Calculated properties

cubic TaIrGe (space group No. 215) | MACE-MPA-0 (machine-learned potential) | average volume per atom: 19.0 Å^3/atom
orthorhombic SrPd2Sb (space group No. 62), (100)-oriented surface, 11.6 Å film | r²SCAN | electronic density of states near the Fermi level (within about 0.2 eV): 0.531 states/eV per atom
tetragonal CaLa4Y (space group No. 123), (101)-oriented surface, 10.7 Å film | r2SCAN+SOC (remark: doubtful: it includes the strain energy of another functional's geometry) | γ_surf: 0.81 J m⁻²
tetragonal CaFeNiAs2 (space group No. 119), (100)-oriented surface, 6.0 Å film | HSEsol (remark: not the ground state) | magnetization M: 0.73 μ_B/atom